Computed values

Crystal  Space group  Case  Functional  Remark  Result
an O vacancy near the interface of amorphous HfO2 on amorphous Al2O3  -  0.1 Å into the amorphous Al2O3 from interface 1, total charge 0, reaction: the O vacancy + H2 → 2 H on its cations  r2SCAN+rVV10  one path at one site in one model; not checked against measurements  energy change from the isolated neutral site and gaseous H$_2$ to the initial state -0.38 eV; E$_{FS}$ − E(site⁰) − E(H$_2$, gas) -1.55 eV
a-InGaZnO$_4$ cooled at a rate of 270 × 10¹² K/s  -  Zn atom (bonded to 4 O; 2.92 Å from the defect) at an O vacancy (charge +2; the missing O was bonded to 1 In and 3 Zn; nearest metals Zn at 1.9 Å, Zn at 2.1 Å, In at 2.6 Å, Zn at 2.9 Å and Ga at 3.3 Å)  HSE06 on r2SCAN geometries  such values missed their lab check; a learned potential made the glass; includes a lasting rearrangement of the glass  ⁶⁷Zn NMR quadrupolar coupling parameter C_Q 21.7 MHz
Rh  Fm$\bar{3}$m  step along [011] on the (100) surface, unreconstructed, monatomic step, from vicinal (5 $\bar{1}$ 1), terrace width 6.7 Å  r2SCAN+rVV10 on rescaled PBEsol geometries  this method missed its lab check  step formation energy E$_{step}$ per unit cell along the step 217 meV; step line energy 81.0 meV/Å
gas-phase dissociation Mo(NtBu)2(NMe2)2 → Mo(NtBu)2(NMe2) + NMe2  -  -  B2GP-PLYP-D3(BJ)//ωB97X-D3(BJ)  not checked against measurements  BDE at 0 K 3.45 eV